Calculated properties

crystal, space group, functional, density ρ [g/cm3], energy above the lowest-energy combination of other phases [meV per atom]
MgNiP2O7, P1, r2SCAN+U, 3.64, 21